- RuF4 on the CH3-modified RuAl(100) slab (aluminum termination, initial CH3 surface density 5.6 per nm²), 1.07 nm² cell: RPBE//rev-vdW-DF2 (remark: the same calculation in rev-vdW-DF2 missed its lab check on clean surfaces; the layer rearranges into a higher form than its reference, and a lower one may exist) adsorption energy ΔE_ads (exothermic negative) -5.02 eV, shift in adsorption energy vs. the clean surface (positive if weaker) 2.12 eV
- gas-phase dissociation GeCl2(NCMe)⁺ → GeCl(NCMe)⁺ + Cl, NCMe: acetonitrile: ωB97M-V//ωB97X-D3(BJ) (remark: not checked against measurements) dissociation energy at 0 K 1.60 eV
- amorphous SiO2 with 4.1 OH per nm², reaction C2H2N3* + H* → triazole at a full inhibitor layer of 1,2,4-triazole (bound by triazole + OH* → C2H2N3* + H2O; 3.4 per nm²), 1.45 nm² cell: HSE06-D3(BJ)//r2SCAN+rVV10 (remark: r2SCAN+rVV10 missed its lab check on layers' densities and losses; a lower path may exist; one patch of a glass that a learned potential made; the products lie above the transition state; the slab has a lower form) energy barrier to reaction 0.98 eV
- CH_S defect in free-standing single-layer 2H-WS2: dielectric-dependent range-separated hybrid r2SCAN preferred charge state when the Fermi level lies at the middle of the band gap -1 e, upper limit of the stable charge-state range 0.00 e, most negative thermodynamically stable charge -1 e
- (001) face of bare monoclinic HfO2, ordered monolayer of the amine C10H6F17N (R-NH2 → RNH2*, R = 1H,1H,2H,2H-perfluorodecyl): optB88-vdW on rev-vdW-DF2 geometries (remark: not checked against measurements; a small difference, which magnifies errors; at one density or more, includes a rearrangement of the surface) ΔE per added molecule (1.90 → 2.53 molecules/nm², ΔE < 0 favorable) -3.4 eV, ΔE per added molecule (2.53 → 3.79 molecules/nm², ΔE < 0 favorable) -2.5 eV
- amorphous In-Zn oxide (In:Zn = 1:5), O atom (bonded to 2 In and 3 Zn; to 1 In and 3 Zn without the defect; 2.94 Å from the defect) at an O vacancy (charge 0; the missing O was bonded to 3 In; nearest metals In at 1.8 Å, In at 1.9 Å, In at 2.3 Å, Zn at 3.1 Å and Zn at 3.2 Å): HSE06 on r2SCAN geometries (remark: such values missed their lab check; a learned potential made the glass) nuclear quadrupole coupling constant C_Q of ¹⁷O 2.27 MHz
- amorphous Al2O3 with 7.2 OH per nm², Mo(CO)6 adsorbed on a full inhibitor layer of 1,3-dimethylimidazol-2-ylidene (bound by IMe → IMe*; 0.9 per nm²), 1.11 nm² cell, gas at 10 Pa: transition-state theory on r2SCAN+rVV10 (remark: not checked against measurements; one patch of a glass that a learned potential made; the slab has a lower form; with estimated vibrations) base-10 logarithm of the equilibrium fractional coverage of the intact adsorbate at 250 °C, without reactions -5.0
- zircon-type hafnium(IV) silicate, vacancy on the Hf sublattice (VHf), net spin 1 μB at charge -1 and 0 μB at charge -2: HISS (remark: one charge is never the lowest (negative U); such values missed their lab check) emission linewidth at 0 K for electron capture by the -1 charge state 0.66 eV
- gaseous ZrCl2(OMe)2, name: dichlorodimethoxozirconium: PBE0-D3(BJ)//ωB97X-D3(BJ) (remark: not checked against measurements) vertical ionization energy 10.23 eV, ionization energy (adiabatic) 9.81 eV, adiabatic electron affinity (EA_a) 0.44 eV, VDE (anion) 1.69 eV
- β-Si3N4(0001) with 6.0 Cl and 6.0 NH per nm², surface N atom (bonded to 3 Si; 1.7 Å below the surface's top heavy atom; one of 3 alike): PBEsol ΔSCF on r2SCAN+rVV10 geometries (remark: its lab check passed, but had no case like this) N 1s BE (vs. E_vac, one-point calibration to experiment) 402.73 eV, binding energy offset of the nitrogen 1s photoemission peak from the substrate's own peak 0.00 eV
- gas-phase reaction e + CF3CH2OCF2CHF2 → CHF2CFOCH2CF3 + F⁺ + 2e, parent molecule: 1,1,2,2-tetrafluoroethyl 2,2,2-trifluoroethyl ether: B2GP-PLYP-D3(BJ)//ωB97X-D3(BJ) (remark: this method's mean absolute error is over its lab check's limit) thermochemical onset at 0 K 22.50 eV
- free pair of neutral sodium and vanadium atoms, lowest electronic state found, spin-unrestricted: scalar-relativistic r2SCAN number of excess majority-spin electrons at a distance of 1.6 Å 4, number of excess majority-spin electrons at a distance of 1.8 Å 4, number of excess majority-spin electrons at a distance of 2 Å 4, number of excess majority-spin electrons at a distance of 2.2 Å 4, number of excess majority-spin electrons at a distance of 2.4 Å 4
- Al [Fm-3m], Pt migration by the vacancy mechanism, path: the lowest for long-range travel, on Al's site, paired with a vacancy of Al: PBEsol (remark: this method missed its lab check) volume of migration, defined as +∂Em/∂p 8.6 Å3, rate of change of the diffusion barrier with equibiaxial tensile strain in the (111) plane, lowest value over orientations -60 meV/%, rate of change of the diffusion barrier with equibiaxial tensile strain in the (111) plane, highest value over orientations -38 meV/%, minimum strain derivative of the migration barrier over orientations, uniaxial stress along [100] (tensile strain positive) -34 meV/%, highest change in migration barrier per unit tensile strain over all orientations, uniaxial stress along [100] -3 meV/%
- reaction Zn(Me-amd)* → Zn* + Me-amd* on Rh(111), Me-amd: N,N'-dimethylacetamidinate: harmonic transition-state theory on RPBE//rev-vdW-DF2 base-10 logarithm of the forward reaction rate constant in s⁻¹ at 200 °C 12.6, base-10 logarithm of the forward reaction rate constant in s⁻¹ at 300 °C 12.6, base-10 logarithm of the forward reaction rate constant in s⁻¹ at 400 °C 12.6, log10 of the reverse rate constant in s⁻¹ at 300 °C, per site at unit coverages 8.5
- the gas-phase dissociative ionization e⁻ + AlCl3(AsH3) → AlCl2(AsH3)⁺ + Cl + 2 e⁻: r2SCAN-D4//ωB97X-D3(BJ) (remark: not checked against measurements) thermochemical onset at 0 K 11.50 eV
- Ti_6 on clean Si(100)-p(2×2) with buckled dimers, lowest heaped or upright form: r2SCAN+rVV10 (remark: an atom lies within the surface) shortest Ti-Ti distance in the cluster 2.49 angstrom, minimum distance to surface Si atoms 2.47 angstrom, total Bader charge of the cluster 5.06 e, Σm_Hirshfeld over the cluster atoms (spin only) 3.8 μ_B, adhesion energy of the cluster to the support, without cluster relaxation energy (positive = attractive) 17.76 eV
- electron-impact dissociative attachment of SbH3 gas forming SbH2 and H⁻: ωB97M-V//ωB97X-D3(BJ) (remark: not checked against measurements) thermochemical onset at 0 K 2.01 eV
- GeH3–SiH3 + H2O (aqueous Ge–Si cleavage, SiGe cluster model), 3 further explicit waters, in pure water, an alternative to the lowest path found, direct path with no adduct: DLPNO-CCSD(T)/CBS//B3LYP-D4 plus ωB97M-V/SMD solvation (remark: this method missed its lab check; ωB97M-V's barriers for Ge and SiGe are far above those from measured etch rates) effective activation Gibbs energy at 25 °C (maximum rise above the lowest preceding minimum, reactants included) 215.4 kJ/mol
- CO/OH:4H-SiC(0001), with each top-layer Si bonded to a single OH, coverage 1.02 per nm², intact: ωB97M-V//r2SCAN+rVV10 (remark: not checked against measurements; an idealized termination) adsorbate binding energy Eb (more negative = stronger binding) -0.14 eV
- dimerized Ge(100)-(2×1) slab with one Ge–OH and one Ge–H bond per dimer (all Ge–OH on the same side of the row), band of the bend of OH bonded to Ge (4 modes per cell) at the reacting site before the step O-H* + SiMe3(NMe2) → O-SiMe3* + HNMe2, 1.3 nm² cell: rev-vdW-DF2 harmonic band position averaged over modes with intensities as weights 920 1/cm
- amorphous In-Ga-Zn-O (In:Ga:Zn = 3:1:2), O atom (bonded to 3 In and 1 Zn; 2.62 Å from the defect) at an O vacancy (charge +2; the missing O was bonded to 2 In and 2 Zn; nearest metals Zn at 2.1 Å, In at 2.4 Å, In at 2.5 Å, Zn at 2.5 Å and In at 3.2 Å): HSE06 on r2SCAN geometries (remark: such values missed their lab check; a learned potential made the glass) nuclear quadrupole coupling constant C_Q of ¹⁷O -3.94 MHz
- wurtzite ZnO [P63mc], Sb on Zn's site: HSE06 + a hydrogenic model with r2SCAN's band mass (remark: the host's gap may be too narrow) (+1/0) CTL above the VBM 2.51 eV, (+1/0) CTL below the CBM 0.03 eV
- V_O with added S near the a-HfO2/a-InGaZn4O7 interface, 0.2 Å into the amorphous HfO2 from interface 1: HSE06 (remark: one site in one model; one charge is only metastable; includes a wider rearrangement of the stack; this method missed its lab check) ε(+4/+3) − E_VBM, a-InGaZn4O7 3.20 eV, ε(+2/+1) − E_VBM, a-InGaZn4O7 2.99 eV
- amorphous form of InGaZnO4, Ga atom (neighbours O at 1.83, 1.85, 1.85 and 1.92 Å; nearest metal Zn at 3.05 Å; 3.78 Å from the defect) at an O vacancy (charge +2; the missing O was bonded to 2 In, 1 Ga and 1 Zn; nearest metals Ga at 2.1 Å, In at 2.4 Å, Zn at 2.6 Å, In at 2.8 Å and Zn at 3.2 Å): r2SCAN ΔSCF (remark: not checked against measurements; a learned potential made the glass; includes a lasting rearrangement of the glass; without the cell's charged background, about 0.2 eV higher per unit of positive charge) ΔBE(Ga 2p) relative to the Ga mean in the defect-free film 0.28 eV